Calculated properties

orthorhombic dicobalt phosphide(101) surface by r2SCAN meta-GGA => workfunction 4.70 eV
Ni3Ge(20-21) surface [P63/mmc], treated as non-magnetic by r2SCAN meta-GGA => workfunction 4.86 eV